Calculated properties

## BaAgCuPb2 [P4/nmm]
r2SCAN meta-GGA results
density of states within about 0.2 eV of the Fermi energy: 0.478 states/eV per atom

## ScPdSn [P-62m], +1% uniaxial strain along [0001]
DFT (PBEsol) results
density of states within about 0.2 eV of the Fermi energy: 0.340 states/eV per atom
strain energy Es: 0.345 meV atom⁻¹
uniaxial stress (tension positive): 0.682 GPa